Computed values

YLaRu2Sn2 (P4mm), lattice fixed to that of CaLaRu2Sn2 / r2SCAN / phonon resistivity ρph perpendicular to c at room temperature: 54.13 uOhm cm / ρph(300 K) along c: 76.58 uOhm cm / electron-phonon interaction constant lambda: 0.364 / conduction-electron mean free path at room temperature: 4.116 nm
TiAgZnGa (P4mm) / r2SCAN / phonon resistivity ρph perpendicular to c at room temperature: 18.11 uOhm cm / ρph(300 K) along c: 18.03 uOhm cm / electron-phonon interaction constant lambda: 0.287 / conduction-electron mean free path at room temperature: 8.345 nm
MoRu3 (P63/mmc) / PBEsol / phonon resistivity ρph perpendicular to c at room temperature: 25.49 uOhm cm / ρph(300 K) along c: 12.56 uOhm cm / electron-phonon interaction constant lambda: 0.652 / conduction-electron mean free path at room temperature: 4.222 nm
Zr3RhCu2Al3 (P-62m) / r2SCAN / phonon resistivity ρph perpendicular to c at room temperature: 76.74 uOhm cm / ρph(300 K) along c: 38.44 uOhm cm / electron-phonon interaction constant lambda: 0.453 / conduction-electron mean free path at room temperature: 3.408 nm
IrPt (P4/mmm) / r2SCAN / phonon resistivity ρph perpendicular to c at room temperature: 9.560 uOhm cm / ρph(300 K) along c: 8.239 uOhm cm / electron-phonon interaction constant lambda: 0.559 / conduction-electron mean free path at room temperature: 4.921 nm
Hf2CN (I41/amd) / PBEsol / phonon resistivity ρph perpendicular to c at room temperature: 9.541 uOhm cm / ρph(300 K) along c: 15.15 uOhm cm / electron-phonon interaction constant lambda: 0.379 / conduction-electron mean free path at room temperature: 11.17 nm
ScZrSnN (P63mc) / r2SCAN / phonon resistivity ρph perpendicular to c at room temperature: 18.24 uOhm cm / ρph(300 K) along c: 43.85 uOhm cm / electron-phonon interaction constant lambda: 0.410 / conduction-electron mean free path at room temperature: 7.317 nm
LiZn3 (P63/mmc) / PBEsol / phonon resistivity ρph perpendicular to c at room temperature: 6.404 uOhm cm / ρph(300 K) along c: 6.506 uOhm cm / electron-phonon interaction constant lambda: 0.341 / conduction-electron mean free path at room temperature: 16.34 nm
Y3ZnNiCuAl3 (P-6) / r2SCAN / phonon resistivity ρph perpendicular to c at room temperature: 44.75 uOhm cm / ρph(300 K) along c: 34.61 uOhm cm / electron-phonon interaction constant lambda: 0.425 / conduction-electron mean free path at room temperature: 4.391 nm
LaScRhSi2 (I-4m2) / r2SCAN / phonon resistivity ρph perpendicular to c at room temperature: 58.67 uOhm cm / ρph(300 K) along c: 82.01 uOhm cm / electron-phonon interaction constant lambda: 0.541 / conduction-electron mean free path at room temperature: 3.690 nm
AgCu3Ga2 (P3m1), lattice fixed to that of AgCu3Al2 / PBEsol / phonon resistivity ρph perpendicular to c at room temperature: 7.008 uOhm cm / ρph(300 K) along c: 8.058 uOhm cm / electron-phonon interaction constant lambda: 0.420 / conduction-electron mean free path at room temperature: 11.84 nm
LaScNi4In2 (P-6m2), on the lattice of LaYNi4In2 / r2SCAN / phonon resistivity ρph perpendicular to c at room temperature: 23.93 uOhm cm / ρph(300 K) along c: 69.07 uOhm cm / electron-phonon interaction constant lambda: 0.430 / conduction-electron mean free path at room temperature: 5.038 nm